At the DD-PBE0 on HSE06 geometries level, H in an interstitial position paired with a Sn vacancy (H_i–V_Sn) in rutile tin(IV) oxide (P42/mnm) (charge -2, spin 1/2, about C1 symmetry, nucleus: O with 2 Sn at 2.07 to 2.10 Å, with the most spin) shows an isotropic hyperfine interaction with the oxygen-17 nucleus of -49.8 MHz, a ¹⁷O anisotropic HFCC A_aniso (A∥ = A_iso + 2A_aniso) of -134 MHz, a CQ(¹⁷O) of -14.3 MHz and a site spin magnetisation (Voronoi-cell integration) of 0.914 electrons.